## clean Ag(111) single-crystal surface, ordered monolayer of the carboxylic acid C12H25NO2 (R-COOH → RCOO* + ½ H2, R = 11-aminoundecyl), coverage 5.56 molecules nm⁻², 2 per surface cell
rev-vdW-DF2 results
remark: this kind of calculation missed its lab check
monolayer thickness (top atom of the uncoated surface to top atom of the molecules, excluding H): 16.2 Å

## clean monoclinic ZrO2(001), ordered monolayer of the amine C4H11N (R-NH2 → RNH2*, R = butyl), coverage 3.73 molecules nm⁻², 1 per surface cell
rev-vdW-DF2 results
remark: this kind of calculation missed its lab check
monolayer thickness (top atom of the uncoated surface to top atom of the molecules, excluding H): 3.9 Å

## bare (1-102) surface of α-Al2O3, ordered monolayer of the phosphonic acid C8H19O3P (R-PO(OH)2 → RPO3H* + H*, R = octyl, H* on a surface anion), coverage 4.11 molecules nm⁻², 1 per surface cell
rev-vdW-DF2 results
remark: this kind of calculation missed its lab check
monolayer thickness (top atom of the uncoated surface to top atom of the molecules, excluding H): 10.0 Å

## bare tetragonal SrTiO3(001), TiO2-ended, ordered monolayer of the sulfonic acid C6H6O3S (R-SO3H → RSO3* + H*, R = phenyl, H* on a surface anion), 3.3 molecules per nm², 1 per cell
rev-vdW-DF2 results
remark: this kind of calculation missed its lab check
monolayer thickness (top atom of the uncoated surface to top atom of the molecules, excluding H): 6.4 Å